Computed values

[r2SCAN] GaSb, (V_{Sb} + Si_{Sb}) complex, net charge +2 e (remark: such values missed their lab check, which had only other elements; one k-point can split like atoms by about 0.3 eV): initial-state Ga 2p binding-energy shift from the perfect crystal (one atom 5.2 Å from the defect's centre) = 0.96 eV, initial-state Sb 3d binding-energy shift from the perfect crystal (mean over 4 atoms 5.7 Å from the defect's centre) = 0.17 eV, initial-state Sb 3d binding-energy shift from the perfect crystal (mean over 3 atoms 5.8 Å from the defect's centre) = 0.48 eV, initial-state Sb 3d binding-energy shift from the perfect crystal (one atom 6.4 Å from the defect's centre) = 0.16 eV, initial-state Sb 3d binding-energy shift from the perfect crystal (one atom 6.6 Å from the defect's centre) = 0.48 eV